Calculated properties

Calculations on InFeIr2O7 (Imma) with PBEsol (remark: not the ground state) yield an average distance between Fe and its 8 nearest neighbours of 2.253 angstrom. Calculations on Ti12FeCo3 (C2/m) with r2SCAN yield an average distance between Fe and its 8 nearest neighbours of 2.574 angstrom and an average distance between Co and its 8 nearest neighbours of 2.595 angstrom.